Computed values

V6CrRu [P4/mmm, #123] | WC | mean atomic volume 12.7 Å³ per atom
TiWN2 [P3m1], (11-20) surface, 4.6 Å film | HSEsol (remark: doubtful) | theoretical Eg 0.23 eV
SrAg2Zn [R-3m], (11-20) surface, 9.1 Å film | hybrid DFT (HSE06) | theoretical Eg 0.00 eV
chalcopyrite copper gallium selenide | evGW0@r²SCAN | theoretical largest spacing between adjacent energy levels near the Fermi level 0.773 eV | theoretical E_gap (HOMO-LUMO) 0.773 eV; vs expt.: band gap = 1.63 eV (chalcopyrite, 298 K)
Ag2Al2S3Te [C2, #5] | DFT (PBEsol) | mean atomic volume 22.7 Å³ per atom
Pt2Cu [Pnma], (001) surface, 4.1 Å film | PET-OMAD-S (machine-learned potential) | surface energy 1.92 J m⁻²
CuGaSTe [Cc] | HSE12s | theoretical Eg 1.86 eV
SrCuO6I [P312, #149], neutral H in an interstitial position (H_i), 27-atom cell | r²SCAN0 | theoretical largest spacing between adjacent energy levels near the Fermi level 3.040 eV | theoretical E_gap (HOMO-LUMO) 3.040 eV | total magnetization of the cell 1 μB | maximum site-projected spin moment 0.781 μB
Cu4GaP10 [R3m, #160], neutral vacant Cu site (Va_Cu) (6-fold site), 30-atom cell | DFT (r2SCAN) | average outward relaxation of the first-neighbor shell around the defect 0.071 Å | maximum displacement of a host atom from its unrelaxed position 0.204 Å
W2TiMoSi4 [Pmm2, #25], substitutional As impurity at the Si site (As_Si) (next to 4 Mo, 6 Si and 2 W), 1 in 16 | DFT (r2SCAN) | mean density of states in a window of roughly ±0.4 eV centred on EF 0.468 states/eV per atom
Pb2AuI7 [P-1], (100) surface, 17.3 Å film | DFT (PBEsol) | surface energy 0.11 J m⁻²
HfSeTe [F-43m], (100) surface, 9.7 Å film | DFT (r2SCAN) | mean nearest-neighbour distance 2.632 Å | slab thickness d between the centres of the outermost atoms 8.360 Å | closest atom–atom distance 2.487 Å